formula; symmetry; case; functional; d_S–C (3 nearest C) [Å]; S–C bond-stretching force constant (3 nearest C neighbours) [eV/Å²]; d(S–C) for the 4th nearest C atom [Å]; S–C stretching force constant for the 4th nearest C atom [eV/Å²]
C; Fd-3m; S on C's site, neutral; DFT-r2SCAN; 1.67; 21.4; 1.98; 8.5